| formula | space group | method | remark | result |
|---|---|---|---|---|
| ordered Ge0.4375Si0.5625 | P1, no. 1 | hybrid DFT (HSE06) | - | calculated least direct gap 1.07 eV; calculated band gap with spin-orbit coupling 0.98 eV |
| La2FeGeO6 | P-1, no. 2 | hybrid DFT (HSE06) | - | calculated least direct gap 3.70 eV |
| MgMn2(PO4)2 | P-1, no. 2 | r2SCAN+U | - | calculated least direct gap 3.90 eV |
| BaLaFeO4 | Pnma | hybrid DFT (HSE06) | - | calculated least direct gap 3.59 eV |
| C12H17Cl2N2O3Re | P1 | hybrid DFT (HSE06) | - | calculated least direct gap 2.62 eV; calculated band gap with spin-orbit coupling 2.65 eV; calculated least direct gap with spin-orbit coupling 2.65 eV |
| LuAsO4 | I41/amd | hybrid DFT (HSE06) | - | calculated least direct gap 5.98 eV; calculated band gap with spin-orbit coupling 5.88 eV |
| Ba(OH)Cl·4H2O | P-1 | hybrid DFT (HSE06) | - | calculated least direct gap 6.44 eV; calculated band gap with spin-orbit coupling 6.41 eV |
| Tl2AgAlF6 | Fm-3m, no. 225 | hybrid DFT (HSE06) | - | calculated least direct gap 4.91 eV; calculated band gap with spin-orbit coupling 4.69 eV; calculated least direct gap with spin-orbit coupling 4.69 eV |
| Cs2CdZrS4 | Fddd, no. 70 | hybrid DFT (HSE06) | - | calculated least direct gap 3.97 eV; calculated band gap with spin-orbit coupling 3.95 eV |
| TiRhAs | F-43m, no. 216 | DFT (r2SCAN) | - | calculated least direct gap 2.03 eV |
| CaNiF4 | I4/mcm, no. 140 | hybrid DFT (HSE06) | - | calculated least direct gap 5.27 eV |
| Rb2MgNpS4 | P2/m, no. 10 | hybrid DFT (HSE06) | - | calculated least direct gap 2.84 eV |
| Ba2BiGa11O20 | Cm, no. 8 | hybrid DFT (HSE06) | - | calculated least direct gap 4.96 eV; calculated band gap with spin-orbit coupling 4.61 eV; calculated least direct gap with spin-orbit coupling 4.61 eV |
| SrInAlTe4 | P4/nbm | hybrid DFT (HSE06) | - | calculated least direct gap 1.74 eV; calculated band gap with spin-orbit coupling 1.27 eV; calculated least direct gap with spin-orbit coupling 1.47 eV |
| Ga2SiF6 | Fm-3m, no. 225 | hybrid DFT (HSE06) | - | calculated least direct gap 5.46 eV; calculated band gap with spin-orbit coupling 5.46 eV |
| Mn3Si2Se6 | P-31c, no. 163 | hybrid DFT (HSE06) | - | calculated least direct gap 2.39 eV |
| KBr2F | P4/mmm, no. 123 | r2SCAN+rVV10 | - | calculated least direct gap 1.67 eV |
| BaCd(SeO4)2 | R-3, no. 148 | DFT (r2SCAN) | - | calculated least direct gap 4.03 eV |
| Ca3Cr2H12 | P-3m1, no. 164 | hybrid DFT (HSE06) | - | calculated least direct gap 4.07 eV |
| MgGaVO4 | Imma, no. 74 | GW (G₀W₀@r2SCAN) | - | calculated least direct gap 2.53 eV; calculated band gap with spin-orbit coupling 2.34 eV; quasiparticle weight at valence top 0.70; quasiparticle weight at conduction bottom 0.70 |
| C16H16O14U | P-1, no. 2 | hybrid DFT (HSE06) | - | calculated least direct gap 2.90 eV; calculated band gap with spin-orbit coupling 2.72 eV; calculated least direct gap with spin-orbit coupling 2.72 eV |
| Rb3La2NdTe6 | C2/m, no. 12 | hybrid DFT (HSE06) | 4f levels left out | calculated least direct gap 2.55 eV |
| CdI2-type NiO2 | - | hybrid DFT (HSE06) | - | calculated least direct gap 2.73 eV; calculated band gap with spin-orbit coupling 2.48 eV |
| Sr2BiVO6 | Cmc21, no. 36 | hybrid DFT (HSE06) | - | calculated least direct gap 4.19 eV; calculated band gap with spin-orbit coupling 3.91 eV; calculated least direct gap with spin-orbit coupling 3.91 eV |
| Pr2NF3 | C2/m, no. 12 | hybrid DFT (HSE06) | 4f levels left out | calculated least direct gap 4.20 eV |
| C10H14N2NiO6 | P21, no. 4 | hybrid DFT (HSE06) | - | calculated least direct gap 4.19 eV |
| Ho5Tc2O12 | C2/m, no. 12 | hybrid DFT (HSE06) | 4f levels left out | calculated least direct gap 1.32 eV |
| Sr2GeO4 | P21/c | hybrid DFT (HSE06) | - | calculated least direct gap 5.52 eV; calculated band gap with spin-orbit coupling 5.52 eV |
| Pb2LaSbO6 | R-3, no. 148 | hybrid DFT (HSE06) | - | calculated least direct gap 4.00 eV; calculated band gap with spin-orbit coupling 3.78 eV; calculated least direct gap with spin-orbit coupling 3.78 eV |
| AgCoSe2 | R-3m, no. 166 | hybrid DFT (HSE06) | - | calculated least direct gap 2.00 eV; calculated band gap with spin-orbit coupling 0.38 eV; calculated least direct gap with spin-orbit coupling 1.98 eV |
| Na3NiPd2O6 | C2/m | hybrid DFT (HSE06) | - | calculated least direct gap 0.70 eV |
| CeYBr3 | C2/m, no. 12 | hybrid DFT (HSE06) | - | calculated least direct gap 1.11 eV |